Simulation summary

transition-state theory on RPBE with PBEsol's prefactor run on Ru monomer at an A step (square microfacet) on Ru(0001), with Sb at every third edge site (remark: the same calculation in r2SCAN+rVV10 missed its lab check on barriers; the adatom is metastable, as it's lower once it enters or rearranges the surface; functionals disagree on its spin; the added element's arrangement is assumed; the prefactor is assumed, and may be tenfold off) finished: push-out rate per path for descending the step at 25 °C = 87000 s⁻¹, push-out rate per path for descending the step at 100 °C = 2.9e+06 s⁻¹, push-out rate per path for descending the step at 250 °C = 1.6e+08 s⁻¹, push-out rate per path for descending the step at 400 °C = 1.4e+09 s⁻¹